r2SCAN run on amorphous InGaZnO4 of low density (5.24 g/cm³), O atom (bonded to 2 Ga and 1 Zn; 3.42 Å from the defect) at an O vacancy (charge 0; the missing O was bonded to 2 Ga and 1 Zn; nearest metals Ga at 1.7 Å, Ga at 1.8 Å, Zn at 1.9 Å, Zn at 2.9 Å and Zn at 3.6 Å) (remark: such values missed their lab check; a learned potential made the glass) finished: quadrupole coupling C_Q of ¹⁷O = -3.80 MHz, field-gradient asymmetry η = 0.77